At the DFT-r2SCAN level, the Be_Ga defect in zinc-blende gallium(III) phosphide (global-minimum configuration found for each charge state) (remark: not checked against measurements) shows a principal value of the isotropic elastic dipole tensor, P, for q = -1 and E_F = E_VBM (positive = expansive) of -6.2 eV.
According to DFT-r2SCAN, the In_P defect in cubic indium(III) phosphide in F-43m (global-minimum configuration found for each charge state) has a principal value of the isotropic elastic dipole tensor, P, for q = +1 and E_F = E_VBM (positive = expansive) of 8.6 eV.
According to DFT-HSE06, the Mn_i defect in 3C-silicon carbide (in the energetically most favorable arrangement on its migration route) (remark: not checked against measurements) has a principal value of the isotropic elastic dipole tensor, P, for q = +1 and E_F = E_VBM (positive = expansive) of 10.9 eV.
According to DFT-r2SCAN, the Ge_Cd defect in cubic cadmium telluride (global-minimum configuration found for each charge state) (remark: not checked against measurements) has a principal value of the isotropic elastic dipole tensor, P, for q = +2 and E_F = E_VBM (positive = expansive) of 1.3 eV.
At the DD-r2SCAN level, the Ca_Ga defect in ZB gallium(III) arsenide (global-minimum configuration found for each charge state) shows a principal value of the isotropic elastic dipole tensor, P, for q = -1 and E_F = E_VBM (positive = expansive) of 10.0 eV.